Calculated properties

According to r²SCAN, Li1 P2 Rh2 in No. 139 has a bulk modulus K of 145 GPa.
According to r2SCAN+rVV10, CaHfO2(OH)2 in Pnc2 (no spin) has a bulk modulus K of 131 GPa.
According to PBE, Ni3Be5Si in P3m1 has a bulk modulus K of 166 GPa.
According to PBE, AgO in I41/a has a bulk modulus K of 68 GPa.